Simulation summary

1. Ba6Cu2In (Immm): r2SCAN mean atoms-in-molecules (AIM) charge on Ba 0.80 e, mean atoms-in-molecules (AIM) charge on Cu -1.24 e, mean atoms-in-molecules (AIM) charge on In -2.04 e
2. V4MnRu (Cmmm): r2SCAN largest sphere-integrated spin magnetic moment 1.89 μ_B